OH-terminated amorphous SiO$_{2}$ (4.1 OH nm⁻²), (1,3-cyclohexadiene)(p-cymene)ruthenium adsorbed on a full inhibitor layer of acetic acid (bound by AcOH + OH* → C2H3O2* + H2O; 3.4 per nm²), 1.45 nm² cell, gas at 10 Pa / transition-state theory on rev-vdW-DF2//r²SCAN+rVV10 (remark: not checked against measurements; one patch of a glass that a learned potential made; the slab has a lower form; with estimated vibrations) / log10 of the equilibrium fractional coverage by the intact molecule at 250 °C, ignoring reactions: -8.6
W (110), bare, (cyclopentadienyl)tris(dimethylamido)hafnium adsorbed on a full inhibitor layer of methanethiol (bound by MeSH → CH3S* + ½ H2; 8.1 per nm²), less one molecule per cell,, 1.48 nm² cell, gas at 10 Pa / transition-state theory on optB88-vdW//r²SCAN+rVV10 (remark: not checked against measurements; the reference layer relaxed to a lower form; with estimated vibrations) / log10 of the equilibrium fractional coverage by the intact molecule at 250 °C, ignoring reactions: -7.7
OH-terminated amorphous Al$_{2}$O$_{3}$ (7.2 OH nm⁻²), MoCl5 adsorbed on a full inhibitor layer of 1-octanethiol (bound by OctSH + OH* → C8H17S* + H2O; 4.5 per nm²), 1.11 nm² cell, gas at 10 Pa / transition-state theory on r²SCAN+rVV10 (remark: not checked against measurements; one patch of a glass that a learned potential made; the slab has a lower form; with estimated vibrations) / log10 of the equilibrium fractional coverage by the intact molecule at 400 °C, ignoring reactions: -9.6
a-Si$_{3}$N$_{4}$ with an areal density of 4.3 per nm² for NH$_{2}$ and 4.3 per nm² for NH, tetrakis(ethylmethylamido)hafnium adsorbed on a full inhibitor layer of acetylacetone (enol) (bound by Hacac + NH2* → C5H7O2* + NH3; 3.4 per nm²), 1.16 nm² cell, gas at 10 Pa / transition-state theory on rev-vdW-DF2//r²SCAN+rVV10 (remark: not checked against measurements; one patch of a glass that a learned potential made; the slab has a lower form; with estimated vibrations) / log10 of the equilibrium fractional coverage by the intact molecule at 250 °C, ignoring reactions: -11.3
OH-terminated amorphous HfO$_{2}$ (6.7 OH nm⁻²), isopropoxodimethylaluminium adsorbed, 1.19 nm² cell, gas at 10 Pa / transition-state theory on optB88-vdW//r²SCAN+rVV10 (remark: not checked against measurements; includes a rearrangement of the surface; one patch of a glass that a learned potential made) / log10 of the equilibrium fractional coverage by the intact molecule at 250 °C, ignoring reactions: 0.0
Mo (110), bare, Mo(C6H6)2 adsorbed, 1.12 nm² cell, gas at 10 Pa / transition-state theory on optB88-vdW//r²SCAN+rVV10 (remark: not checked against measurements; a structure isn't fully relaxed; crowded by its periodic images; the adsorbed molecule has a nearly broken bond) / log10 of the equilibrium fractional coverage by the intact molecule at 250 °C, ignoring reactions: 0.0
OH- and H-passivated Si(100)-(2×1) with one of each on every dimer and the OH groups lined up on a single side of the row, bis(ethylcyclopentadienyl)ruthenium adsorbed on a full inhibitor layer of (dimethylamino)trimethylsilane (bound by SiMe3(NMe2) + H* → SiC3H9* + C2H7N; 3.4 per nm²), 1.18 nm² cell, gas at 10 Pa / transition-state theory on optB88-vdW//r²SCAN+rVV10 (remark: not checked against measurements; crowded by its periodic images; with estimated vibrations) / log10 of the equilibrium fractional coverage by the intact molecule at 250 °C, ignoring reactions: -6.7
clean TiN(100), tricarbonyl(1,3-cyclohexadiene)ruthenium adsorbed on a full inhibitor layer of pyridine (bound by pyridine → C5H4N* + ½ H2; 4.5 per nm²), 1.78 nm² cell, gas at 10 Pa / transition-state theory on rev-vdW-DF2//r²SCAN+rVV10 (remark: not checked against measurements; its electronic state is in doubt; with estimated vibrations) / log10 of the equilibrium fractional coverage by the intact molecule at 250 °C, ignoring reactions: -10.6
amorphous Ta2O5 with 4.7 OH per nm², tetrakis(dimethylamido)hafnium adsorbed on a full inhibitor layer of butanethiol (bound by BuSH + OH* → C4H9S* + H2O; 3.1 per nm²), less one molecule per cell,, 1.27 nm² cell, gas at 10 Pa / transition-state theory on rev-vdW-DF2//r²SCAN+rVV10 (remark: not checked against measurements; one patch of a glass that a learned potential made; the slab has a lower form; with estimated vibrations) / log10 of the equilibrium fractional coverage by the intact molecule at 250 °C, ignoring reactions: -9.8
bare Ru(0001), (cyclopentadienyl)tris(dimethylamido)hafnium adsorbed on a full inhibitor layer of trichloro(propyl)silane (bound by Si(nPr)Cl3 → SiC3H7Cl* + 2 Cl*; 1.3 per nm²), 1.57 nm² cell, gas at 10 Pa / transition-state theory on rev-vdW-DF2//r²SCAN+rVV10 (remark: not checked against measurements; with estimated vibrations) / log10 of the equilibrium fractional coverage by the intact molecule at 250 °C, ignoring reactions: 0.0
Cu (111), bare, RuO4 adsorbed on a full inhibitor layer of iodoethane (bound by EtI → C2H5* + I*; 2.7 per nm²), 1.48 nm² cell, gas at 10 Pa / transition-state theory on optB88-vdW//r²SCAN+rVV10 (remark: not checked against measurements; with estimated vibrations) / log10 of the equilibrium fractional coverage by the intact molecule at 250 °C, ignoring reactions: 0.0
Pt (111), bare, H2 adsorbed on a full inhibitor layer of (dimethylamino)trimethylsilane (bound by SiMe3(NMe2) → SiC5H14N* + ½ H2; 1.8 per nm²), 1.67 nm² cell, gas at 10 Pa / transition-state theory on optB88-vdW//r²SCAN+rVV10 (remark: r2SCAN+rVV10 missed its lab check on layers' densities and losses) / log10 of the equilibrium fractional coverage by the intact molecule at 250 °C, ignoring reactions: -8.6
Si$_{0.5}$Ge$_{0.5}$(100)-(2×1):Cl (1 Cl per dimer atom), BCl3 adsorbed, 1.22 nm² cell, gas at 10 Pa / transition-state theory on r²SCAN+rVV10 (remark: not checked against measurements; one random arrangement of the alloy) / log10 of the equilibrium fractional coverage by the intact molecule at 250 °C, ignoring reactions: -9.5